Computed values

one-shot HSE06 on r²SCAN+rVV10 orbitals and geometries gives a free-standing (001) slab of polar orthorhombic (Pca21) HfO₂ with 6 cation layers (polar c axis, 1 HF adsorbed on each surface per 26 Å² cell, surfaces labeled by the as-cut polarization) (remark: not checked against measurements; the film left that phase as it relaxed, and what it became depends on the search) an excess energy per surface area (mean of both faces, relative to the crystal and free HF at 0 K) of 0.010 J/m² and an energy relative to the bulk monoclinic (P21/c) phase and free HF at 0 K of 74.6 meV per cation.